Computed values

r2SCAN gives CsPr(SeO<sub>4</sub>)<sub>2</sub> (space group P-3, trigonal) an average Cs Bader charge of 0.92 e, an average Pr Bader charge of 2.39 e, an average Se Bader charge of 3.01 e and an average O Bader charge of -1.17 e.
r2SCAN predicts that CoAuSb<sub>2</sub> (space group P-3m1, trigonal) has a number of electrons in occupied 3d states per Co atom of 8.1, a band center ε_3d − E<sub>F</sub> of occupied Co states of -1.68 eV, a number of electrons in occupied 5d states per Au atom of 9.6, a band center ε_5d − E<sub>F</sub> of occupied Au states of -5.07 eV, a number of electrons in occupied 5s states per Sb atom of 1.7 and a band center ε_5s − E<sub>F</sub> of occupied Sb states of -9.73 eV.